DFT results

lead-tin yellow type I (Pb$_2$SnO$_4$) [P4$_2$/mbc] by the study of doping limits (r2SCAN, against HSE06's band edges) => n-type doping limit (E$_{CBM}$ − E$_F$) -0.10 eV, p-type Fermi-level pinning energy above the valence-band maximum 0.13 eV
ZrCoBi [F-43m] by r2SCAN => magnetic moment per atom 0.00 μB per atom
LaSeF [P63/mmc] by r2SCAN => volume per atom 21.2 Å³ per atom
Sc$_4$C$_2$Cl$_5$ [C2/m] by r2SCAN+rVV10 => formation energy from the elements -1.84 eV per atom